Calculated properties

amorphous InGaZnO4, In atom (bonded to 5 O; to 6 O without the defect; 2.54 Å from the defect) at an O vacancy (charge 0; the missing O was bonded to 1 In, 1 Ga and 1 Zn; nearest metals Zn at 1.7 Å, Ga at 1.7 Å, In at 2.5 Å, Ga at 2.6 Å and In at 2.9 Å); LAK on r2SCAN geometries (remark: such values missed their lab check, which had only other elements; a learned potential made the glass; includes a lasting rearrangement of the glass); ¹¹⁵In C_Q 214 MHz